Computed values

| Compound | Space group | Method | V/N [Å^3/atom] |
|---|---|---|---|
| CoNiCu | Imm2 | EAM (force field) | 11.3 |